Computed values

TiSnSSe₃, ultrathin sheet, uniaxial Δa/a_0 = +2% at fixed transverse dimensions, with a the shortest lattice vector
functional: DFT-LDA
2D uniaxial stress σ (positive in tension): 1.153 N/m

MoS3, sheet, +1.5% uniaxial strain along a shortest lattice vector, other dimensions held
functional: DFT (PBE)
2D uniaxial stress σ (positive in tension): 0.563 N/m

SnCuO2, sheet, +1.2% uniaxial strain in its plane, at right angles to a shortest lattice vector
functional: PBE+D3(BJ)
2D uniaxial stress σ (positive in tension): 0.646 N/m

SnO, ultrathin sheet, +4.8% uniaxial strain along the shortest lattice vector
functional: DFT-LDA
remark: doubtful
2D uniaxial stress σ (positive in tension): -0.166 N/m